First-principles data

BiCaSe2Br [C2/m, monoclinic], biaxial ε∥ = -1.5%, (001) plane by N12 → hole mass (harmonic mean over directions) 1.778 m_e
Sr4PBiS [I4mm, tetragonal], pressure: 2 GPa by GGA-PBEsol → hole mass (harmonic mean over directions) 0.460 m_e